crystal	system	functional	remark	shortest N–Si bond [Å]	d_max(N–Si) [Å]	N–F(ads) bond length [Å]
β-Si3N4(0001) with 6.0 F and 6.0 NH per nm²	surface N atom (bonded to 2 Si, and to F of the adsorbate; 2.8 Å below the adsorbate-free surface's top heavy atom) beside reacted F2 (split into F (on N) and F (on Si)), coverage 0.67 per nm²	r2SCAN+rVV10	other products may be lower	1.77	1.78	1.50